DFT results

Q: What does SevenNet-0 (machine-learned potential) give for LaAg$_{3}$O$_{4}$ [Pm-3n]?
A: The lowest Γ-point phonon frequency excluding acoustic modes (imaginary reported as negative) is -126.6 cm^-1.

Q: What does HSE06 give for TiTaNiGe$_{5}$ [P4/mmm]?
A: The lowest Γ-point phonon frequency excluding acoustic modes (imaginary reported as negative) is -113.5 cm^-1.

Q: What does rVV10 give for C$_{7}$H$_{10}$O$_{5}$ [P1] (at 4 gigapascals)?
A: The lowest Γ-point phonon frequency excluding acoustic modes (imaginary reported as negative) is 103.5 cm^-1.

Task: estimate the GGA-PBEsol result for GaAl$_{3}$As$_{4}$ [R3m] (-3% biaxial (0001) strain at constant perpendicular cell length).
Answer: lowest Γ-point phonon frequency excluding acoustic modes (imaginary reported as negative) 51.27 cm^-1

Task: estimate the HSE06 result for Lu [P6$_{3}$/mmc] (uniaxially strained by -0.75% along [11-20]).
Answer: lowest Γ-point phonon frequency excluding acoustic modes (imaginary reported as negative) 64.01 cm^-1

Q: What does GGA-PBEsol give for NbMo [C2/m]?
A: The lowest Γ-point phonon frequency excluding acoustic modes (imaginary reported as negative) is 184.8 cm^-1.

Q: What does PET-OMAD-S+D3(BJ) (machine-learned potential) give for C2H8IN [C2/m] (at 4.5 GPa) (remark: doubtful: it relaxed to a cell whose proportions differ from the given one's by over 8%)?
A: The lowest Γ-point phonon frequency excluding acoustic modes (imaginary reported as negative) is 47.49 cm^-1.

Q: What does MACE-MPA-0 (machine-learned potential) give for Mn$_{2}$CoZn [F-43m] (remark: not the ground state)?
A: The lowest Γ-point phonon frequency excluding acoustic modes (imaginary reported as negative) is 171.5 cm^-1.